{"compound": "MgCd2GeTe2Se2", "space_group": "R3m", "method": "a fit to the RPA's screening (on r2SCAN's bands)", "inverse range of the dielectric screening [Å⁻¹]": 1.13}
{"compound": "rhombohedral AlBiO3", "space_group": "R3c", "method": "a fit to the RPA's screening (on r2SCAN's bands)", "inverse range of the dielectric screening [Å⁻¹]": 1.42}
{"compound": "InLaS2", "space_group": "R-3m", "method": "a fit to the RPA's screening (on r2SCAN's bands)", "inverse range of the dielectric screening [Å⁻¹]": 1.21}
{"compound": "defect-spinel aluminum sulfide", "method": "a fit to the RPA's screening (on r2SCAN's bands)", "inverse range of the dielectric screening [Å⁻¹]": 1.28}
{"compound": "AlN", "space_group": "P3m1", "method": "a fit to the RPA's screening (on r2SCAN's bands)", "inverse range of the dielectric screening [Å⁻¹]": 1.38}
{"compound": "AlCuMg2S4", "space_group": "Pmn2_1", "method": "a fit to the RPA's screening (on r2SCAN's bands)", "inverse range of the dielectric screening [Å⁻¹]": 1.23}
{"compound": "BeAl2SiAs4", "space_group": "I-4", "method": "a fit to the RPA's screening (on r2SCAN's bands)", "inverse range of the dielectric screening [Å⁻¹]": 1.21}
{"compound": "LiYZnAs2", "space_group": "P3m1", "method": "a fit to the RPA's screening (on r2SCAN's bands)", "inverse range of the dielectric screening [Å⁻¹]": 1.23}